First-principles data

At the r²SCAN+DMFT at 600 K with J = 0.55 eV and a fixed double counting level, D019 GaMn₃ [P6₃/mmc, no. 194] (j: 0.55, double counting: fixed, bands: r2scan, kelvin: 600) shows a resistivity's change with a tenth of the assumed scattering rate of 8 %, a paramagnet's power factor at 600 K by DMFT of 0.0 μW/(cm K²) and a paramagnet's electronic thermal conductivity at 600 K by DMFT of 11.0 W/(m K).
At the r²SCAN+DMFT at 600 K with a fixed double counting level, GaCo₄Fe₃ [P4̄m2, no. 115] (double counting: fixed, bands: r2scan, kelvin: 600) shows a resistivity's change with a tenth of the assumed scattering rate of 6 %, a paramagnet's power factor at 600 K by DMFT of 0.0 μW/(cm K²) and a paramagnet's electronic thermal conductivity at 600 K by DMFT of 15.0 W/(m K).
At the r²SCAN+DMFT at 600 K with J = 0.6 eV and a fixed double counting level, Mn₂PrSi₂ [I4/mmm, no. 139] (j: 0.6, double counting: fixed, bands: r2scan, kelvin: 600) shows a resistivity's change with a tenth of the assumed scattering rate of 5 %, a paramagnet's power factor at 600 K by DMFT of 0.1 μW/(cm K²) and a paramagnet's electronic thermal conductivity at 600 K by DMFT of 6.8 W/(m K).
According to r²SCAN+DMFT at 600 K with a fixed double counting, La2Mn2Co15 [R-3m] has a resistivity's change with a tenth of the assumed scattering rate of 10 %, a paramagnet's power factor at 600 K by DMFT of 0.0 μW/(cm K²) and a paramagnet's electronic thermal conductivity at 600 K by DMFT of 16.1 W/(m K).
According to r²SCAN+DMFT at 600 K with a fixed double counting, CuPt₆Mn [Fm3̄m, no. 225] has a resistivity's change with a tenth of the assumed scattering rate of 69 %.
At the r²SCAN+DMFT at 600 K with a fixed double counting level, fcc Os shows a resistivity's change with a tenth of the assumed scattering rate of 88 %.
According to r²SCAN+DMFT at 600 K with a fixed double counting, Co7Ni [Fm-3m] has a resistivity's change with a tenth of the assumed scattering rate of 45 % and a paramagnet's electronic thermal conductivity at 600 K by DMFT of 56.6 W/(m K).
At the r²SCAN+DMFT at 600 K with a fixed double counting level, CoV₇ [Im3̄m, no. 229] shows a resistivity's change with a tenth of the assumed scattering rate of 82 %.